DFT results

wurtzite BP in P63mc by WC -> calculated bandgap 0.88 eV [observed: BP (adamantine, F-43m): band gap 2.0 eV (300 K)]
CaGaSiH in P3m1, -1.5% biaxial strain in the (0001) plane by HSE06 -> calculated E$_{g}$ (direct) 1.983 eV
TiTaCN in P4/mmm, No. 123 by PBEsol -> volume per atom 10.2 Å3/atom
c-boron monoarsenide, under 9 GPa by PBEsol -> calculated bandgap 1.02 eV [observed: BAs (zincblende, F-43m) at ambient pressure: band gap 1.82 eV]
PdCuSn$_{2}$ in P$\bar{3}$m1, No. 164 by PBEsol -> electrical resistivity at 300 K 8.5 μΩ cm
hcp zinc metal in P6$_{3}$/mmc, No. 194, under 10 GPa by PBEsol -> unit cell dimension a 2.638 Å, lattice parameter c 4.235 Å, crystal density 8.506 g/cc, average nearest-neighbor distance 2.608 Å, d$_{min}$(Zn–first shell) 2.608 Å, longest Zn bond length in the first coordination shell 2.638 Å [observed: Zn (P63/mmc) at ambient pressure: density 7130 kg/m³ (293 K); Zn (hcp, P63/mmc) at ambient pressure: a = 2.664, c = 4.945 Å (298 K)]
CHf₂N₂W in P3m1, #156 by PBEsol -> lowest optical phonon frequency at Γ (imaginary shown as negative) 90.61 1/cm, phonon-induced electrical resistivity parallel to the basal plane at 300 K 34.80 μΩ cm, phonon-limited resistivity along the c axis at 300 K 159.9 μΩ cm, λ$_{ep}$ 0.644, electronic mean free path ℓ at 300 K 2.729 nm
Mg$_{3}$PbS$_{4}$ in Pm$\bar{3}$m, No. 221 by LAK -> volume per atom 20.9 Å3/atom